DFT results

Q: What does TASK on r²SCAN geometries give for cubic SrTiO3 (Pm-3m) with Sb on 3.7% of the Ti sites (6.2×10²⁰ cm⁻³) (periodic array of neutral dopants, at the undoped r2SCAN lattice, no spin-orbit coupling) (remark: not checked against measurements; forms that distort the whole host were lower)?
A: The shift of the valence band edge on doping (aligned at the host's cores) is -0.050 eV, the spectral weight kept by the valence band edge is 100 %, the share of the valence band edge on Sb is 0.0 %, the shift of the conduction band edge on doping (aligned at the host's cores) is 0.068 eV, the spectral weight kept by the conduction band edge is 90 % and the share of the conduction band edge on Sb is 0.1 %.